DFT results

SrRh2P4 in I4/mmm
functional: r2SCAN
theoretical E$_{gap}$: 0.00 eV

tetragonal MgCeGeH in P4/nmm, #129
functional: r2SCAN
magnetisation μ$_{0M}$: 0.16 T